formula, symmetry, method, remark, energy of mixing from YbIr2 and YbPd2 in the Fd-3m structure [meV/atom]
Yb2Pd3Ir, "R-3m, rhombohedral", r2SCAN-L, doubtful: the cell and its end members may not have kept one structure, 39.32